Simulation summary

crystal	system	theory	remark	result
surface reaction between Al(CH3)2* and MoO2I2* giving Al(CH3)2I* and MoO2I* on molybdenum (111)	-	harmonic transition-state theory on optB88-vdW//rev-vdW-DF2	the same calculation in rev-vdW-DF2 missed its lab check on barriers; a pose with a barely broken bond is lower; the barrier may be far too high, as the path may not begin at the reactant's lowest pose; the path's real top is probably higher; only an estimate, as no saddle converged	log10 of the reverse rate coefficient in s⁻¹ per surface site at 300 °C, for unit coverages of the reacting species 1.4
rhombohedral barium titanium oxide	Li incorporated on the Ti sublattice, under the most favourable growth conditions for the dopant, Δμ_Li = -2.53 eV and Δμ_Ti = -8.9 eV relative to the elemental phases	r2SCAN with HSE06 band edges	not checked against measurements	defect formation energy at the valence band maximum (q = 0) 3.07 eV; defect formation energy at the valence band maximum (q = -3) 5.92 eV; defect formation energy E^f for a mid-gap Fermi level -0.02 eV
substitutional Ga on the As site near the interface of In0.5Ga0.5As grown pseudomorphically on InP(001)	6.7 Å deep in In0.5Ga0.5As from interface 1, site coordinated by 2 Ga and 2 In	HSE06	one site in one model; this method missed its lab check	Franck–Condon (vertical) charge transition level, 0 → -1, above the In0.5Ga0.5As valence band edge 0.72 eV; relaxation energy after the vertical transition from charge 0 to -1 0.26 eV; Franck–Condon (vertical) charge transition level, -1 → 0, above the In0.5Ga0.5As valence band edge 0.23 eV; relaxation energy after the vertical transition from charge -1 to 0 0.22 eV; ΔQ (0/-1) 5.4 amu^½ Å
Ru(0001) with hcp-site O at one-quarter-monolayer coverage in a (2×2) arrangement	gain peak (mostly the umbrella of CH3 bonded to Ru) in the infrared difference spectrum (after less before, reacting groups only, field normal to the surface, 20 cm-1 line width) of the step InMe3 → InMe2* + Me*, slab model with a cell area of 1.0 nm²	r2SCAN+rVV10	such values missed their lab check in r2SCAN+rVV10; the product may have lower forms	harmonic frequency 1086 1/cm
bare, distorted (100) surface of cubic TaN	surface Ta atom (bonded to 5 N, and to F of the adsorbate; 0.5 Å below the adsorbate-free surface's top heavy atom) beside reacted CF3 (split into CF2 (on Ta) and F (on Ta)), at a coverage of 0.65/nm²	RPBE ΔSCF on r2SCAN+rVV10 geometries	its lab check passed, but had no case like this; the thin slab distorts; the surface is metastable, as it has a lower form; the slab is probably too thin, so it may be 0.4 eV off; other products may be lower	Ta 4f7/2 core-level shift with respect to the substrate line 0.24 eV
a-SiO2 capped with 2.1 trimethylsiloxy and 2.1 OH groups per nm²	C atom (in C7H6O; bonded to H and 2 C; one of 5 alike) of reacted benzaldehyde (turned into C8H9O (with CH3 from the slab, on Si)), at a coverage of 0.69/nm²	HSE06 ΔSCF on r2SCAN+rVV10 geometries	its lab check passed, but had no case like this; one small patch, and a learned potential made the glass; the surface is metastable, as it has a lower form; other products may be lower	C 1s core ionization energy (relative to the vacuum level of the surface with no adsorbate, calibrated using one experimental peak) 289.30 eV
GeSe glass	reaction Ge-Se + H2 → Ge-H + H-Se of one molecule with one Ge-Se bond, at one 2.48 Å bond picked for a low transition state, with the attacked Ge bonded to 2 Se and 2 Ge, and the leaving Se to 2 Ge at an angle of 86° to the bond, before the molecule comes	r2SCAN+rVV10	a learned potential made the glass	atoms-in-molecules (AIM) charge on the Ge undergoing attack 0.43 e; Bader charge q(Se) of the leaving atom -0.54 e
CaTiO3 (perovskite, 8 f.u.) with 1 Mg-for-Ti and 2 Nb-for-Ti substitutions	lowest-energy configuration found, zero stress, space group P1, pseudocubic axes a ≤ b ≤ c, single-domain response at 0 K and constant strain	r2SCAN+rVV10 with PBEsol's Born charges and ε∞	this method missed its lab check; the cell is polar, so this may be a frozen ferroelectric's response; r2SCAN+rVV10 overestimates undoped CaTiO3's permittivity	lowest principal static dielectric constant 93.5; intermediate principal static relative permittivity 155; largest principal static dielectric constant 214